DFT results

amorphous C0.57N0.19Si0.16B0.08 (2.788 g/cc) was studied in r2SCAN+rVV10 (remark: a learned potential made the glass), where its E equals 308 GPa, its mean coordination equals 3.36, its average bond length d_avg equals 1.594 angstrom, its formation energy equals 0.0212 eV atom⁻¹ and its pressure P equals 3.2 GPa. amorphous Zr50Ti39Bi11 oxide was studied in r2SCAN with HSE06's shift (remark: a learned potential made the glass), where its theoretical Tauc gap equals 4.14 eV and its n(633 nm) equals 2.300. Within r2SCAN with HSE06's shift, amorphous Sb0.4Se0.38S0.22 (remark: a learned potential made the glass; this method failed a lab check: Tauc gap, between like materials) is found to have a theoretical Tauc gap of 1.55 eV. Within DFT-r2SCAN, amorphous Co0.38Fe0.27B0.35 (remark: a learned potential made the glass) is found to have a mass density of 7.527 g/cm^3, a mean coordination of 11.8, an average bond length d_avg of 2.345 angstrom and a formation energy of -0.0461 eV atom⁻¹. amorphous SiBOxNy (Si:B = 51:49, O:N = 54:46) was studied in r2SCAN with HSE06's shift (remark: a learned potential made the glass), where its theoretical Tauc gap equals 4.93 eV and its n(633 nm) equals 1.673. Within r2SCAN+D3, amorphous Sb0.15S0.85 (remark: a learned potential made the glass) is found to have a theoretical bandgap energy with band tails omitted of 1.61 eV. Within r2SCAN+rVV10, amorphous Zn0.32Sn0.26In0.23W0.19O1.755 (remark: a learned potential made the glass) is found to have a mass density of 6.472 g/cm^3, an E of 83.7 GPa, an average cation coordination of 5.21, an average bond length d_avg of 2.025 angstrom and a formation energy of -1.85 eV atom⁻¹. amorphous SiYAlOxNy (Si:Y:Al = 59:30:11, O:N = 66:34) was studied in DFT-r2SCAN (remark: a learned potential made the glass), where its dielectric constant κ (static) equals 10.7. Within DFT-HSE06, amorphous Ge0.13As0.24S0.63 (remark: a learned potential made the glass) is found to have a theoretical bandgap energy with band tails omitted of 3.01 eV. Within r2SCAN+rVV10, amorphous Ta0.5Ti0.32Bi0.18O2.16 (remark: a learned potential made the glass) is found to have a mass density of 7.009 g/cm^3, an E of 91.7 GPa, an average cation coordination of 5.77, an average bond length d_avg of 2.034 angstrom and a formation energy of -2.88 eV atom⁻¹. Within r2SCAN with HSE06's shift, amorphous B0.64C0.31N0.05 (2.525 g/cc) (remark: a learned potential made the glass; this method failed a lab check: refractive index) is found to have a n(633 nm) of 3.225. Within r2SCAN with HSE06's shift, amorphous Si0.91Al0.09O1.955 (remark: a learned potential made the glass) is found to have a theoretical Tauc gap of 7.50 eV and a n(633 nm) of 1.478.